DFT results

Crystal & System & Theory & Remark & Fermi level above the 4H-SiC VBM at which charge states +1 and 0 have equal formation energy [eV] \\
\hline
H-decorated P_C near the interface of SiO2 on 4H-SiC(11-20) & Δz = 2.1 Å into 4H-SiC from interface 1 & HSE06 & one site in one model; a metastable level; its depth differs with its charge; this method missed its lab check & 0.79 \\